DFT results

An isolated sheet of CuAuO4Br2 was studied in PBEsol, where its calculated smallest direct gap equals 0.829 eV.